Simulation summary

Q: What does optB86b-vdW give for Cr2Tl (I4/mmm, no. 139)?
A: The near-Fermi-level density of states (DOS, window half-width ≈ 0.2 eV) is 0.935 states/eV per atom and the average electron speed at the Fermi level is 2.973 10⁵ m/s.